Calculations on Ir3SiO8 in Immm with MACE-MPA-0 (machine-learned potential) yield a lowest Γ-point phonon frequency excluding acoustic modes (imaginary reported as negative) of 127.2 cm⁻¹.

Calculations on PdNi₂Cd in #123 with PBEsol yield a lowest Γ-point phonon frequency excluding acoustic modes (imaginary reported as negative) of 120.5 cm⁻¹.

Calculations on half-Heusler MgCuSb (+3% biaxial strain in the (001) plane) with PBEsol yield a lowest Γ-point phonon frequency excluding acoustic modes (imaginary reported as negative) of 148.0 cm⁻¹.

Calculations on Cu₄AgGa in #65 with MACE-MPA-0 (machine-learned potential) yield a lowest Γ-point phonon frequency excluding acoustic modes (imaginary reported as negative) of -42.36 cm⁻¹.

With PET-OMat-S (machine-learned potential), we obtain for Fe₅Mn₆Ge in #71 a lowest Γ-point phonon frequency excluding acoustic modes (imaginary reported as negative) of 111.2 cm⁻¹.

Calculations on Ni₂AuAgIn₄ in #10 with PBEsol yield a lowest Γ-point phonon frequency excluding acoustic modes (imaginary reported as negative) of 47.60 cm⁻¹.

Calculations on AgCuSeO₄ in #82 with MACE-MPA-0 (machine-learned potential) (remark: doubtful: it relaxed to a cell whose proportions differ from the given one's by over 8%) yield a lowest Γ-point phonon frequency excluding acoustic modes (imaginary reported as negative) of -42.17 cm⁻¹.

With MACE-MPA-0 (machine-learned potential), we obtain for HfAuB₄ in #191 a lowest Γ-point phonon frequency excluding acoustic modes (imaginary reported as negative) of -103.8 cm⁻¹.

Calculations on C11H12FIN4O3 in P1 with r²SCAN+D3(BJ) yield a lowest Γ-point phonon frequency excluding acoustic modes (imaginary reported as negative) of 47.15 cm⁻¹.

With PBEsol, we obtain for Zr₇Te in #225 a lowest Γ-point phonon frequency excluding acoustic modes (imaginary reported as negative) of 68.43 cm⁻¹.

With PET-MAD-S 1.6 (machine-learned potential), we obtain for MoRh₄ in #139 a lowest Γ-point phonon frequency excluding acoustic modes (imaginary reported as negative) of 92.34 cm⁻¹.

Calculations on Mn₂O₃ (manganese sesquioxide) in #148 with SevenNet-l3i5 (machine-learned potential) yield a lowest Γ-point phonon frequency excluding acoustic modes (imaginary reported as negative) of 53.95 cm⁻¹.

Calculations on Sc₄RhCo₂Hg in #166 with PET-OMat-S (machine-learned potential) yield a lowest Γ-point phonon frequency excluding acoustic modes (imaginary reported as negative) of 68.31 cm⁻¹.

With SevenNet-l3i5 (machine-learned potential), we obtain for NbRu₅PtAl₅ in #119 a lowest Γ-point phonon frequency excluding acoustic modes (imaginary reported as negative) of 73.64 cm⁻¹.

Calculations on Sc₃HfZn₄ in #123 with MACE-MPA-0 (machine-learned potential) yield a lowest Γ-point phonon frequency excluding acoustic modes (imaginary reported as negative) of 68.79 cm⁻¹.

Calculations on CdCu₄O₅ in #139 with SevenNet-0 (machine-learned potential) yield a lowest Γ-point phonon frequency excluding acoustic modes (imaginary reported as negative) of -184.0 cm⁻¹.

Calculations on PtCu5 in C2/m with SevenNet-0 (machine-learned potential) yield a lowest Γ-point phonon frequency excluding acoustic modes (imaginary reported as negative) of 80.93 cm⁻¹.

Calculations on Sc₂MnVO₆ in #146 with MACE-MPA-0 (machine-learned potential) yield a lowest Γ-point phonon frequency excluding acoustic modes (imaginary reported as negative) of 23.41 cm⁻¹.

Calculations on LiH2I in P21/m with rev-vdW-DF2 yield a lowest Γ-point phonon frequency excluding acoustic modes (imaginary reported as negative) of -98.27 cm⁻¹.

With PET-MAD-S 1.6 (machine-learned potential), we obtain for In3AlB8 in P6/mmm a lowest Γ-point phonon frequency excluding acoustic modes (imaginary reported as negative) of 44.92 cm⁻¹.

With rVV10, we obtain for carbon tetrabromide phase II (at 2 GPa) a lowest Γ-point phonon frequency excluding acoustic modes (imaginary reported as negative) of 18.99 cm⁻¹.

Calculations on Ga₂B₂NP₃ in #156 with PET-OMat-S (machine-learned potential) yield a lowest Γ-point phonon frequency excluding acoustic modes (imaginary reported as negative) of -227.6 cm⁻¹.

With rVV10, we obtain for C₆H₆Br₂As₂O in #2 a lowest Γ-point phonon frequency excluding acoustic modes (imaginary reported as negative) of 19.05 cm⁻¹.

Calculations on Mo2P in I4/mcm with HSE06 yield a lowest Γ-point phonon frequency excluding acoustic modes (imaginary reported as negative) of 150.0 cm⁻¹.

Calculations on C14H16Cu2N8S4 in P-1 (at 1 GPa) with r²SCAN+D3(BJ) yield a lowest Γ-point phonon frequency excluding acoustic modes (imaginary reported as negative) of 64.89 cm⁻¹.

With PBEsol, we obtain for CaSn₂Te₃ in #164 a lowest Γ-point phonon frequency excluding acoustic modes (imaginary reported as negative) of 54.91 cm⁻¹.

Calculations on Sn₃Ge₅Si₆ in #8 with PET-MAD-S 1.6 (machine-learned potential) yield a lowest Γ-point phonon frequency excluding acoustic modes (imaginary reported as negative) of 40.98 cm⁻¹.

Calculations on Rh₂Zn₃Pt₃ in #21 with PBEsol yield a lowest Γ-point phonon frequency excluding acoustic modes (imaginary reported as negative) of 67.64 cm⁻¹.

With PET-OMat-S (machine-learned potential), we obtain for IrCo₃Al₄ in #123 a lowest Γ-point phonon frequency excluding acoustic modes (imaginary reported as negative) of 98.86 cm⁻¹.

With PET-OMat-S (machine-learned potential), we obtain for Hf₂FeMg in #123 a lowest Γ-point phonon frequency excluding acoustic modes (imaginary reported as negative) of 57.06 cm⁻¹.

With PBEsol, we obtain for Fe₃Co₃Pd₂ in #69 a lowest Γ-point phonon frequency excluding acoustic modes (imaginary reported as negative) of 80.13 cm⁻¹.

Calculations on BaTa₄O₆ in #123 with MACE-MPA-0 (machine-learned potential) yield a lowest Γ-point phonon frequency excluding acoustic modes (imaginary reported as negative) of 62.65 cm⁻¹.